Relaxed structures from a DFT study of the aqueous cleavage of the Si-O bond of Si(CH2Cl)(CH3)2-OSiH3 (a cluster model of a silylated oxide or low-k film) by HF; 3 further explicit waters

They can include metastable forms and fragments. Learned potentials proposed many of the starting structures.

The reactants' complex (3 C, 1 Cl, 1 F, 18 H, 4 O and 2 Si atoms, singlet), relaxed in B3LYP-D4 in a continuum of water:
29
pbc="F F F"
C 3.233 0.381 0.496
Si 1.529 -0.025 -0.116
C 1.529 -0.998 -1.696
C 0.507 1.536 -0.374
Cl 0.312 2.473 1.176
O 0.719 -0.919 1.047
Si 0.967 -1.416 2.607
F -3.193 0.401 1.403
O -1.947 -1.308 0.272
O -2.265 -0.29 -2.2
O -3.229 1.944 -0.904
H 3.203 0.974 1.424
H 3.776 0.965 -0.266
H 3.807 -0.54 0.691
H 1.98 -0.411 -2.512
H 0.504 -1.27 -1.993
H 2.112 -1.926 -1.577
H -0.507 1.307 -0.727
H 0.98 2.215 -1.097
H 1.972 -2.505 2.637
H -0.331 -1.912 3.118
H 1.443 -0.286 3.44
H -1 -1.226 0.525
H -1.997 -1.023 -0.682
H -2.642 -0.352 0.943
H -2.607 0.572 -1.857
H -1.415 -0.078 -2.616
H -4.133 2.207 -1.136
H -3.307 1.512 -0.028

The products' complex (3 C, 1 Cl, 1 F, 18 H, 4 O and 2 Si atoms, singlet), relaxed in B3LYP-D4 in a continuum of water:
29
pbc="F F F"
C -1.97 -2.863 1.457
Si -1.305 -1.434 0.495
C -2.551 -0.13 0.083
C 0.193 -0.648 1.317
Cl 1.498 -1.865 1.69
O 0.762 2.168 -1.061
Si -0.346 3.185 -0.374
F -0.744 -2.027 -0.941
O 3.105 -0.877 -1.2
O 0.799 -0.171 -2.538
O 3.097 1.556 0.052
H -1.202 -3.636 1.618
H -2.824 -3.319 0.931
H -2.321 -2.514 2.443
H -3.453 -0.585 -0.357
H -2.849 0.418 0.992
H -2.143 0.594 -0.639
H 0.653 0.12 0.682
H -0.084 -0.184 2.274
H -1.525 3.19 -1.27
H -0.745 2.715 0.977
H 0.197 4.563 -0.254
H 3.187 0.651 -0.343
H 2.29 -0.688 -1.73
H 2.81 -1.499 -0.515
H 0.654 0.671 -2.047
H 0.161 -0.798 -2.156
H 3.026 1.41 1.007
H 1.63 1.995 -0.592

An intermediate (3 C, 1 Cl, 1 F, 18 H, 4 O and 2 Si atoms, singlet), relaxed in B3LYP-D4 in a continuum of water:
29
pbc="F F F"
C -1.359 1.078 -2.223
Si -0.29 0.405 -0.837
C 0.728 -1.137 -1.23
C -0.031 1.637 0.621
Cl -1.35 1.781 1.883
O -1.531 -0.564 0.024
Si -3.15 -0.652 0.169
F 1.282 1.409 -1.46
O -0.009 -1.529 2.041
O 3.215 0.672 0.093
O 2.356 -0.631 2.044
H -2.052 1.845 -1.838
H -1.973 0.275 -2.665
H -0.761 1.535 -3.025
H 1.37 -0.986 -2.11
H 0.059 -1.99 -1.418
H 1.381 -1.414 -0.388
H 0.069 2.648 0.212
H 0.881 1.419 1.189
H -3.706 -1.671 -0.765
H -3.832 0.635 -0.127
H -3.506 -1.069 1.551
H 0.036 -2.49 1.924
H -0.621 -1.204 1.323
H 3.828 0.125 -0.422
H 2.677 -0.087 1.184
H 2.505 0.971 -0.551
H 1.367 -0.973 1.986
H 2.419 -0.038 2.814
